DFT results

compound; symmetry; system; functional; result
BaMnB₂O₆; R3̄, No. 148; at a temperature of 300 K; r2SCAN+U; "lattice thermal conductivity κL in the a direction 8.4 W m⁻¹ K⁻¹; κph ∥ b 8.4 W m⁻¹ K⁻¹; lattice thermal conductivity κl in the c direction 3.3 W m⁻¹ K⁻¹"
ordered AgIn₀.₅Ga₀.₅S₂; I4̄, No. 82; at a temperature of 300 K; r²SCAN; "κ_lat 0.81 W m⁻¹ K⁻¹; κ_lat without phonon-isotope scattering 0.82 W m⁻¹ K⁻¹; phonon thermal conductivity κph in grains of size 100 nm 0.65 W m⁻¹ K⁻¹; lattice thermal diffusivity 0.49 mm²/s; heat capacity at constant volume (Cv) 1.65 MJ/(m³ K); mode-heat-capacity-weighted average anharmonic linewidth as a percentage of frequency 3.5"
Al2VCl8; C2/c; at 300 K; r2SCAN+U+rVV10; "κ_lat 0.83 W m⁻¹ K⁻¹; κ_lat without phonon-isotope scattering 0.84 W m⁻¹ K⁻¹; phonon thermal conductivity κph in grains of size 100 nm 0.73 W m⁻¹ K⁻¹; lattice thermal diffusivity 0.56 mm²/s; heat capacity at constant volume (Cv) 1.47 MJ/(m³ K); mode-heat-capacity-weighted average anharmonic linewidth as a percentage of frequency 2.8"
HfMnBr₆; P3̄1c, No. 163; at a temperature of 300 K; r2SCAN+U+rVV10; "lattice thermal conductivity κL in the a direction 1.3 W m⁻¹ K⁻¹; κph ∥ b 1.3 W m⁻¹ K⁻¹; lattice thermal conductivity κl in the c direction 0.47 W m⁻¹ K⁻¹"
Cu3TaTe3Se; R3m; at 300 K; r2SCAN+rVV10; "κ_lat 4.9 W m⁻¹ K⁻¹; κ_lat without phonon-isotope scattering 5.0 W m⁻¹ K⁻¹; phonon thermal conductivity κph in grains of size 100 nm 2.5 W m⁻¹ K⁻¹; lattice thermal diffusivity 3.1 mm²/s; heat capacity at constant volume (Cv) 1.60 MJ/(m³ K); mode-heat-capacity-weighted average anharmonic linewidth as a percentage of frequency 1.3"
YPSe₂S₂; P1̄, No. 2; at a temperature of 600 K; r2SCAN+rVV10; "κ_lat 1.0 W m⁻¹ K⁻¹; κ_lat without phonon-isotope scattering 1.0 W m⁻¹ K⁻¹; phonon thermal conductivity κph in grains of size 100 nm 0.85 W m⁻¹ K⁻¹; lattice thermal diffusivity 0.67 mm²/s; heat capacity at constant volume (Cv) 1.55 MJ/(m³ K); mode-heat-capacity-weighted average anharmonic linewidth as a percentage of frequency 4.3"
NiCaP₂O₇; P1̄, No. 2; at a temperature of 300 K; r2SCAN+U; "κ_lat 3.5 W m⁻¹ K⁻¹; κ_lat without phonon-isotope scattering 3.5 W m⁻¹ K⁻¹; phonon thermal conductivity κph in grains of size 100 nm 2.7 W m⁻¹ K⁻¹; lattice thermal diffusivity 1.5 mm²/s; heat capacity at constant volume (Cv) 2.42 MJ/(m³ K); mode-heat-capacity-weighted average anharmonic linewidth as a percentage of frequency 2.1"
wolframite-type scandium tantalate; -; at a temperature of 600 K; r²SCAN; "κ_lat 4.7 W m⁻¹ K⁻¹; κ_lat without phonon-isotope scattering 4.7 W m⁻¹ K⁻¹; phonon thermal conductivity κph in grains of size 100 nm 3.7 W m⁻¹ K⁻¹; lattice thermal diffusivity 1.4 mm²/s; heat capacity at constant volume (Cv) 3.27 MJ/(m³ K); mode-heat-capacity-weighted average anharmonic linewidth as a percentage of frequency 3.7"
CdAg₂SiS₄; I4̄2m, No. 121; at a temperature of 300 K; r²SCAN; "lattice thermal conductivity κL in the a direction 0.72 W m⁻¹ K⁻¹; κph ∥ b 0.72 W m⁻¹ K⁻¹; lattice thermal conductivity κl in the c direction 0.51 W m⁻¹ K⁻¹"
WMg₂CaN₄; Pmn2₁, No. 31; at a temperature of 600 K; r²SCAN; "κ_lat 7.9 W m⁻¹ K⁻¹; κ_lat without phonon-isotope scattering 8.0 W m⁻¹ K⁻¹; phonon thermal conductivity κph in grains of size 100 nm 5.0 W m⁻¹ K⁻¹; lattice thermal diffusivity 2.9 mm²/s; heat capacity at constant volume (Cv) 2.69 MJ/(m³ K); mode-heat-capacity-weighted average anharmonic linewidth as a percentage of frequency 2.3"
Zn₂FeP₂O₈; P1̄, No. 2; at a temperature of 300 K; r2SCAN+U; "lattice thermal conductivity κL in the a direction 2.4 W m⁻¹ K⁻¹; κph ∥ b 2.4 W m⁻¹ K⁻¹; lattice thermal conductivity κl in the c direction 2.2 W m⁻¹ K⁻¹"
FeNiO₃; R3, No. 146; at a temperature of 600 K; r2SCAN+U; "lattice thermal conductivity κL in the a direction 5.7 W m⁻¹ K⁻¹; κph ∥ b 5.7 W m⁻¹ K⁻¹; lattice thermal conductivity κl in the c direction 5.2 W m⁻¹ K⁻¹"
α-quartz germanium oxide; -; at a temperature of 600 K; r²SCAN; "lattice thermal conductivity κL in the a direction 2.3 W m⁻¹ K⁻¹; κph ∥ b 2.3 W m⁻¹ K⁻¹; lattice thermal conductivity κl in the c direction 4.8 W m⁻¹ K⁻¹"
AgBS₂; I4̄2d, No. 122; at a temperature of 300 K; r²SCAN; "lattice thermal conductivity κL in the a direction 2.9 W m⁻¹ K⁻¹; κph ∥ b 2.9 W m⁻¹ K⁻¹; lattice thermal conductivity κl in the c direction 2.4 W m⁻¹ K⁻¹"
Mn2FeF6; P42/mnm; at 300 K; r2SCAN+U; "lattice thermal conductivity κL in the a direction 5.3 W m⁻¹ K⁻¹; κph ∥ b 5.3 W m⁻¹ K⁻¹; lattice thermal conductivity κl in the c direction 6.9 W m⁻¹ K⁻¹"
In2MoO6; P42/mnm; at 600 K; r²SCAN; "lattice thermal conductivity κL in the a direction 4.0 W m⁻¹ K⁻¹; κph ∥ b 4.0 W m⁻¹ K⁻¹; lattice thermal conductivity κl in the c direction 3.9 W m⁻¹ K⁻¹"